According to HSE06, a (11-20)-oriented film of MgSnAs<sub>2</sub> (about 9 Å thick (on the ordered crystal's own axes), with Bi for the outermost As) has an electron affinity of 4.3 eV.

According to r2SCAN, GaAlAsP (space group Cm, #8) has a volume of 22 Å³/atom.

According to PBE, a (11-20)-oriented film of ordered Cd<sub>0.25</sub>Zn<sub>0.75</sub>S (about 8 Å thick (on the ordered crystal's own axes), with Te for the outermost S) has an ionization energy of 6.0 eV.

According to HSE06@PBE, Sn<sub>3</sub>SiGe<sub>2</sub>O<sub>12</sub> (space group P2, #3) has a calculated band gap of 4.1 eV.

According to revPBE, ordered PdSi<sub>0.25</sub>Ge<sub>0.75</sub> (space group P2<sub>1</sub>/m, #11) has a density of states within about 0.4 eV of the Fermi level of 0.275 states/eV per atom.

According to PBEsol, the (100) surface of Ni3Sb (space group Pmmn) (6.3 Å film) has a work function of 4.7 eV.

According to PBEsol, CoPd<sub>2</sub>Ni (space group Pmm2, #25) has a net magnetic moment of 0.8 μB/atom.

At the PBE level, the (11-20) surface of La2O2Se (space group P-3m1) (8.1 Å film) shows an ionization energy of 4.0 eV.

According to MACE-MPA-0 (machine-learned potential), Ge<sub>3</sub>C (space group P6<sub>3</sub>mc, #186) has a volume of 17 Å³/atom.

According to SCAN, the (11-20) face of GeC<sub>5</sub> (space group P3m1, #156) (5.5 Å film) has an electron affinity of 5.0 eV.

At the r2SCAN level, zinc-blende CdSe (space group F-43m) shows a lattice constant a of 6.138 Å, a density of 5.497 g/cm³, a mean distance to the nearest neighbour of 2.658 Å and a mean distance from Se to its 4 nearest neighbours of 2.658 Å. When it is measured, a = 6.052 Å (cubic) and the density is 5.66 g/cm³ (zinc blende).

According to HSEsol, the (010) surface of Cd3Zn2S5 (space group Cm) (6.0 Å film) has a calculated band gap of 2.9 eV.